Computed values

## formation of Si* and Me-amd* from SiN(C(CH₃)(NCH₃))(CH₃)* on the (111) facet of Cu, Me-amd: N,N'-dimethylacetamidinate
optB88-vdW//rev-vdW-DF2 results
remark: the same calculation in rev-vdW-DF2 missed its lab check
activation barrier from the adsorbed reactant: 0.58 eV

## O loss from adsorbed MoOCl₃ to give MoCl₃* and O* on β-Mo₂N(001) with Mo/N termination
rev-vdW-DF2 results
remark: this method missed its lab check; it probably has a faster way to split
activation barrier from the adsorbed reactant: 1.77 eV
energy of the transition state relative to the gas-phase reactant: -3.90 eV

## CH₃CHCHC(ads) → CH₂CHCHC(ads) + H(ads) on Al-terminated θ-phase CuAl₂(001)
RPBE//rev-vdW-DF2 results
activation barrier from the adsorbed reactant: 1.17 eV

## Si₂Cl₆* dissociation into SiCl₂SiCl₃* and Cl* on the Si-terminated C49-TiSi₂(021) surface (a < c < b)
RPBE//rev-vdW-DF2 results
remark: the reactant is unbound in this method, so this means little
activation barrier from the adsorbed reactant: 0.90 eV

## the reaction CoCp2* → Co(Cp)* + (Cp)* on Al/Co-terminated CoAl(110)
rev-vdW-DF2 results
remark: this method missed its lab check; the program warned about an electronic state; the saddle has no imaginary mode on a rigid slab; DFT didn't follow the whole path
activation barrier from the adsorbed reactant: 0.89 eV

## reaction Al(N(CH3)2)(EtCp)* → Al(N(CH3)2)* + (EtCp)* on Al-terminated RuAl(100)
optB88-vdW//rev-vdW-DF2 results
remark: the same calculation in rev-vdW-DF2 missed its lab check
activation barrier from the adsorbed reactant: 0.61 eV

## the reaction CH2C(O)CHCCH* → CH2C(O)CHCC* + H* on Sc/Si-terminated ScSi(010) (axes c < a < b)
r2SCAN+rVV10//rev-vdW-DF2 results
remark: the same calculation in rev-vdW-DF2 missed its lab check
activation barrier from the adsorbed reactant: 1.13 eV

## the reaction CH3CH2I* → CH2CH2I* + H* on Ru(0001)
optB88-vdW//rev-vdW-DF2 results
remark: the same calculation in rev-vdW-DF2 missed its lab check; the saddle is mainly another motion than the bond's breaking; a reactant or product has no intact minimum; further bonds break past the saddle
activation barrier from the adsorbed reactant: 0.11 eV
energy of the transition state relative to the gas-phase reactant: -1.28 eV